Calculated properties

Formula, Space group, Case, Method, Result
monoclinic HfO2, "P2_1/c, no. 14", "hafnium-site tungsten adjacent to interstitial oxygen (W_{Hf}–O_{i}), charge -1, spin 1/2, about C1 symmetry, nucleus: Hf with 8 O at 2.06 to 2.44 Å, 3.4 Å from the atom with the most spin", HSE06, net unpaired spin inside the atomic Voronoi polyhedron 0.004 electrons; local s-channel spin population (PAW-sphere projection) 0.001 electrons; d-orbital spin population in the atom's PAW sphere 0.003 electrons
4H-SiC, -, "carbon-site fluorine adjacent to a silicon-on-carbon antisite (F_{C}–Si_{C}), 4H polytype, charge 0, spin 1/2, on the quasi-cubic site of C and the quasi-cubic site of C, about C1 symmetry, nucleus: Si with 3 C at 1.86 to 1.88 Å, with the most spin", PBEsol on HSE06 geometries, net unpaired spin inside the atomic Voronoi polyhedron 0.338 electrons